## tetragonal Ni8Si (I4/mmm)
r2SCAN results
imaginary part of the dielectric constant due to interband transitions at 3 eV: 11
imaginary part of the dielectric constant due to interband transitions at 5 eV: 5.6

## triclinic C10H12S4 (P-1)
r²SCAN+rVV10 results
electron DOS effective mass: 4.8 mₑ
conduction-band effective DOS at 300 K: 2.6e+20 cm^-3
E_CB2 − E_CB1: 0.19 eV
effective mass of holes: 1.5 mₑ
density of states effective mass of holes: 1.7 mₑ
effective DOS Nv (T = 300 K): 5.6e+19 cm^-3

## Ba4LaTa10O30 (Imm2)
r2SCAN results
ρλ along the worst axis: 145 ×10⁻¹⁶ Ω m²

## hexagonal Ti4AuC2S (P-6m2)
r2SCAN results
saturation magnetic polarisation Js: 0.045 T
spin polarization of the density of states at the Fermi level: -28 %